Simulation summary

Crystal  Space group  Case  Method  Remark  Formation energy [eV per atom]
NbWS₄  Cm, monoclinic  2D slab, 1-layer  DFT-PBE  doubtful: it includes the strain energy of another functional's geometry  -0.96